DFT results

Compound  Symmetry  Case  lab value  Method  Remark  Result
Pd3Te4  R-3m, rhombohedral  -  -  DFT (PBEsol)  doubtful: two programs disagree under PBEsol  formation energy from the elements -0.3 eV atom⁻¹
AgCu3  P4/mmm, tetragonal  substitutional Zn on the Ag site, 12.5% Zn-doped  -  HSE06 hybrid DFT  -  average DOS within approximately ±0.4 eV of the Fermi level 0.228 states/eV per atom
Ga3PAs2  C2/m, monoclinic  -  -  r2SCAN+D3(BJ)  -  average DOS within approximately ±0.4 eV of the Fermi level 0.444 states/eV per atom
IrSnSe  P2_1/c, monoclinic  -  -  DFT (PBEsol)  -  formation energy from the elements -0.4 eV atom⁻¹
ordered Cd0.5Hg0.5Se0.5Te0.5  P3m1, trigonal  neutral Hg antisite on the Te site (next to 3 Cd and 1 Hg), calculated in a cell of 32 atoms  -  r2SCAN0  -  calculated width of the largest electronic gap close to EF 1.167 eV; calculated gap between the highest occupied and lowest unoccupied levels 1.167 eV
ZnAs4  P2_1/c, monoclinic  -  -  BEEF-vdW  doubtful: this method may have relaxed the cell to another structure than the given one  atomic volume 24 Å³/atom
cobalt pyroborate  P-1, triclinic  substitutional Fe on the Co site (site 2 of 2), substitution level 1/8  -  r2SCAN+rVV10  -  total spin moment per cell 25 μB; largest single-site spin moment (m_max) 3.563 μB
tI32-BaGe3  -  -  -  HSE06 hybrid DFT  -  average DOS within approximately ±0.4 eV of the Fermi level 0.321 states/eV per atom
HfPd2Cu  Pmmn  Ti substituting for Hf, 1 in 8  -  r2SCAN meta-GGA  -  substitution energy E_sub 0.5 eV
HgVO3  P-1, triclinic  -  -  rev-vdW-DF2  doubtful  hole eff. mass (directional harmonic avg.) 0.968 m0
PdAg2  Pnma  neutral Ag vacancy (site 2 of 2), 36-atom cell, Pd-rich  -  PET-OMat-S (machine-learned potential)  -  E_f 0.9 eV
Ti2TaSi6  C222, orthorhombic  substitutional vanadium on the Ta site, substitution level 1/4  -  HSE06 hybrid DFT  -  average DOS within approximately ±0.4 eV of the Fermi level 0.248 states/eV per atom
PtS  P42/mmc  -  band gap 0.64 eV (thermal gap)  DFT (PBEsol)  -  calculated bandgap 0.5 eV
K3F2Br(100) surface  Immm, orthorhombic  12.8 Å thick film  -  HSE06 hybrid DFT  -  surface energy σ 0.3 J/m^2
YbCrO3  Pnma  neutral O vacancy (4-fold site), 40-atom cell  -  r2SCAN meta-GGA  4f levels left out; 4f moments left out  total spin moment per cell 24 μB; largest single-site spin moment (m_max) 2.869 μB
CrFe2AlC  P4/mmm, tetragonal  substitutional Mn on the Fe site, substitution level 1/12  -  r2SCAN meta-GGA  -  unit cell dimension a 3.792 Å; unit-cell parameter c 3.941 Å; ⟨d⟩ from the doped site to its 2 NNs 1.948 Å; change in cell volume per atom 1.304 %